formula & space group & theory & result \\
\hline
Ti$_2$CAs & #160 & DFT (r2SCAN) & V/N 13.3 Å³ per atom \\
ZrSnO4 & I-4m2 & DFT (r2SCAN) & energy spacing of the two uppermost valence bands 0.17 eV \\
C13H12N4O & P-1 & r2SCAN+rVV10 & ⟨V$_{Bader}$⟩(C) 9.7 Å^3; ⟨V$_{Bader}$⟩(H) 6.3 Å^3; ⟨V$_{Bader}$⟩(O) 17.9 Å^3; ⟨V$_{Bader}$⟩(N) 14.3 Å^3 \\
RuCo$_3$Y$_2$ & #166 & DFT (r2SCAN) & principal EFG component V$_{zz}$ at the Ru site -3.65 ×10²¹ V/m²; asymmetry parameter η of the Ru EFG tensor 0.00; absolute value of the nuclear quadrupole coupling constant of ruthenium 40.6 MHz; highest Ru NQR frequency 12.2 MHz \\
VPu$_3$Rb$_2$O$_{12}$ & #1 & hybrid DFT (HSE06) & calculated energy gap 2.59 eV \\
K$_3$Cs$_3$Te$_2$Se$_4$ & #189 & r2SCAN+rVV10 & NN Se–Se separation 2.40 Å; NN Te–Te separation 2.81 Å; NN K–Se separation 3.35 Å; NN Cs–Se separation 3.62 Å \\
Ru4Ga3B2 & P4/mmm & DFT (r2SCAN) & B 2p orbital occupancy per atom 2.3; centre of gravity of the occupied B 2p states with respect to the Fermi energy -4.88 eV \\
Cu$_3$P$_4$S$_3$Br$_3$ & #62 & r2SCAN shifted to the HSE06 gap & refractive index n along [100] at λ = 589 nm 2.56; n$_b$(589 nm) 2.51; index of refraction for c-polarized light (589 nm) 2.34 \\
ScMg2Pd2 & C2/m & DFT (r2SCAN) & ε″ (interband, 3 eV) 9.3; ε″ (interband, 5 eV) 5.5 \\
CuC6O4N8H4 & P-1 & r2SCAN+rVV10 shifted to the HSE06 gap & photon energy at which the direct absorption coefficient reaches 1 μm⁻¹ 4.01 eV; calculated absorption onset relative to the band gap 0.08 eV; photon energy at which the direct absorption coefficient reaches 10 μm⁻¹ 4.70 eV; optical absorption coefficient for vertical transitions at a wavelength of 589 nm 0.00 per μm; ideal PCE at 0.5 μm absorber thickness (direct transitions only) 0.0 % \\
Ca$_2$Sr & #139 & DFT (r2SCAN) & mass density 1.96 g/cm^3 \\
HfTaNb2 & P4/mmm & DFT (r2SCAN) & ε″ (interband, 3 eV) 16; ε″ (interband, 5 eV) 17 \\
FeTiAs & #129 & DFT (r2SCAN) & perceptual lightness L* 79; colour parameter a* 2; color parameter b* 5; chroma C* 6 \\
Au$_8$Pd$_4$Sr & #139 & DFT (r2SCAN) & volume-normalized absorption cross section of a small nanosphere in water (400–700 nm) 21 μm²/μm³; volume-normalized absorption cross section of a small nanosphere in water (700–1350 nm) 6.1 μm²/μm³ \\
Pu$_3$K$_3$SbS$_8$ & #166 & r2SCAN+rVV10 & net magnetization 0.39 T; P(E$_F$) 100 % \\
C11H12O4 & P-1 & r2SCAN+rVV10 & calculated direct band gap 3.50 eV \\
TiHfSe$_4$ & #10 & r2SCAN+rVV10 & inverse volume compressibility 29.6 GPa \\
MnCoLi$_2$Cl$_6$ & #146 & r2SCAN+U & V/N 19.8 Å³ per atom \\
Bi$_2$WY$_6$ & #189 & r2SCAN+rVV10 & formation energy per atom -0.45 eV per atom \\
Sn$_2$PtCa & #63 & DFT (r2SCAN) & ⟨ε$_2$^inter⟩ (800–2500 nm) 22 \\
Lu2TiO5 & Cmcm & DFT (r2SCAN) & hydrostatic pressure coefficient of the energy gap 4.2 meV/GPa; calculated band gap volume deformation potential -0.66 eV; calculated derivative of the smallest direct gap with respect to ln V -1.52 eV; inverse volume compressibility 160 GPa \\
PtNi$_4$Co$_4$ & #139 & DFT (r2SCAN) & C$_{11}$ 391 GPa; C$_{12}$ 100 GPa; C$_{13}$ 186 GPa; C$_{33}$ 307 GPa; C$_{44}$ 147 GPa; C$_{66}$ 57.6 GPa \\
C$_9$H$_{12}$O$_4$ & #1 & r2SCAN+rVV10 & m$_e$* at 3° from [110] 1.7 m_e \\
Cs2NpO2F4 & C2/m & r2SCAN+U & E$_{hull}$ 0.0 meV per atom; mass density 5.55 g/cm^3 \\
Cu4AuGe & Imma & DFT (r2SCAN) & V/N 13.4 Å³ per atom \\
Rh$_2$WV & #123 & DFT (r2SCAN) & dip position in the reflection spectrum 410 nm; reflectance at the local minimum of the reflection spectrum 59 % \\
C$_{11}$H$_{13}$BrO$_2$Se & #9 & r2SCAN+rVV10 & C 2p orbital occupancy per atom 2.7; normalized first moment of the occupied C 2p projected density of states about the VBM -5.79 eV; H 1s orbital occupancy per atom 0.6; normalized first moment of the occupied H 1s projected density of states about the VBM -6.06 eV; O 2p orbital occupancy per atom 4.1; normalized first moment of the occupied O 2p projected density of states about the VBM -5.27 eV \\
In$_2$Pd$_5$Ge & #55 & DFT (r2SCAN) & optical dielectric constant (real part, 633 nm) -5.1; Im(ε) at 633 nm 15 \\
SnGeS2 & Pmc21 & r2SCAN+rVV10 & effective mass of electrons along the crystallographic c axis 0.33 m_e; electron effective mass along the b axis 0.35 m_e; m$_e$* along a 0.63 m_e \\
orthorhombic MgCsH$_3$ & - & DFT (r2SCAN) & shear modulus of elasticity 16.4 GPa; E-modulus 39.0 GPa; transverse contraction ratio 0.19; mass density 3.07 g/cm^3; inverse volume compressibility 20.8 GPa; universal elastic anisotropy index 0.13 \\
Bi$_2$In$_2$PtSe$_2$ & #12 & r2SCAN+rVV10 & optical dielectric constant (real part, 633 nm) 9.4; Im(ε) at 633 nm 18 \\
LuCaIO$_6$ & #163 & DFT (r2SCAN) & m*$_{DOS}$ (electrons) 0.69 m_e; effective density of states in the conduction band at 300 K 1.4e+19 cm^-3; gap to the next-higher conduction band 0.40 eV; hole effective mass 6.8 m_e; m*$_{DOS}$,h 10 m_e; valence band effective density of states N$_v$ at 300 K 8.4e+20 cm^-3 \\